Computed values

Within PBE0-D3(BJ), the gas-phase reaction TeFCl → TeCl + F is found to have a Te-L bond length in the reactant (L = leaving ligand, bound through F) of 1.899 Å, a cumulative Wiberg-Mayer bond order of the leaving ligand to the remaining fragment of 0.67, a relaxed force constant of the bond that breaks of 386 N/m, a net Bader charge on the leaving group in the reactant of -0.67 e and an electronic dissociation energy with fragments kept at their geometries in the reactant of 360 kJ mol⁻¹.